DFT results

We ran r2SCAN+rVV10 on an N dangling bond (backed by three Ga) near the interface of HfO$_{2}$ on GaN(0001) (1.2 Å into the GaN from interface 2, the N face, (000-1), of GaN against HfO2, total charge 0, reaction: N• + H2 → N-H + H) (remark: one path at one site in one model; the released atom ends up bonded, not free; not checked against measurements) and found that its IS energy referenced to the separated reactants, neutral dangling bond and gas-phase H$_{2}$ is 0.78 eV and its E$_{TS}$ − E(DB⁰) − E(H$_{2}$, gas) is 1.02 eV.

When the C_3≡C• centre near the SiO$_{2}$/diamond(111) interface (0.7 Å into the diamond from interface 1, total charge 0, reaction: C• + H2 → C-H + H) is calculated with LC-ωPBE (remark: one path at one site in one model; not checked against measurements), the IS energy referenced to the separated reactants, neutral dangling bond and gas-phase H$_{2}$ is 0.10 eV, the E$_{TS}$ − E(DB⁰) − E(H$_{2}$, gas) is 0.72 eV, the E$_{FS}$ − E(DB⁰) − E(H$_{2}$, gas) is -0.01 eV and the reaction energy ΔE$_{r}$ with non-interacting reactants and non-interacting products is -0.07 eV.